According to PBEsol, SrH2 (space group Fm-3m) has a longitudinal speed of sound in a polycrystal of 4.855 km/s, a transverse speed of sound in a polycrystal of 2.893 km/s and an elastic Debye temperature of 376.9 K.
At the RPBE level, B2 KCl (space group Pm-3m) shows a longitudinal speed of sound in a polycrystal of 3.260 km/s, a transverse speed of sound in a polycrystal of 1.589 km/s and an elastic Debye temperature of 169.6 K. In the lab, KCl (Fm-3m) shows a transverse speed of sound of 2.19 km/s (isotropic average) and a Debye temperature of 240 K (from measurements near half the Debye temperature). In the lab, KCl (NaCl structure, Fm-3m) shows a longitudinal speed of sound of 3.915 km/s (polycrystal, derived from elastic constants and density, VRH average).